Q: What does r2SCAN + Landauer transport give for the [1$\bar{2}$10] symmetric tilt grain boundary with boundary plane (30$\bar{3}$1) in hcp Ru (remark: this method missed its lab check; a lower structure may exist; may not be converged)?
A: The RA product is 0.698 fΩ m², the average reflection probability R is 50.5 % and the ballistic Landauer conductance per unit area is 0.7238 ×10¹⁵ S/m².

Q: What does PBE0-D3(BJ)/SMD//B3LYP-D4 give for the reaction of H$_{2}$O with GeCl$_{2}$(OH)(OGeH$_{3}$) in water to give GeH$_{3}$(OH) and GeCl$_{2}$(OH)$_{2}$ (undissociated molecules at 1 mol/L in pure water, no explicit solvent) (remark: checked against only a few measurements)?
A: The ΔG at 25 °C is -1.0 kJ/mol.